Computed values

Formula & System & Functional & Remark & ΔG_rxn at 298 K and 1 bar [kJ mol⁻¹] & ΔG_rxn at 500 K and 1 bar [kJ mol⁻¹] \\
\hline
gas-phase reaction Zn(acac)2(NMe3) → Zn(acac)2 + NMe3 & acac: acetylacetonato & ωB97M-V//PBE0-D3(BJ) & not checked against measurements & 8 & -25 \\